Simulation summary

* CoTa5 (Cmmm): r2SCAN volume-specific absorption cross-section σ_abs/V of a small sphere in H₂O (400–700 nm) 14 μm²/μm³, volume-specific absorption cross-section σ_abs/V of a small sphere in H₂O (700–1350 nm) 4.2 μm²/μm³